r2SCAN+rVV10 predicts that a C atom (bonded to H, 2 C and Mo; one of 4 alike) of intact adsorbed Mo(C6H6)2 on Mo(110) (clean surface) (coverage = 0.89/nm2) (remark: partly dissociated, with a bond stretched by over 18%) has a bond length C-H of 1.09 Å, a shortest bond length C-C of 1.45 Å, a longest bond length C-C of 1.50 Å, a bond length C-Mo of 2.37 Å and a height above the adsorbate-free surface's top heavy atom of 2.6 Å.
r2SCAN+rVV10 gives a C atom (bonded to H, N and C; one of 2 alike) of intact adsorbed pyridine on pristine α-Al2O3(1-102) (coverage = 0.82/nm2) a bond length C-H of 1.09 Å, a bond length C-N of 1.34 Å, a bond length C-C of 1.38 Å and a height above the adsorbate-free surface's top heavy atom of 2.1 Å.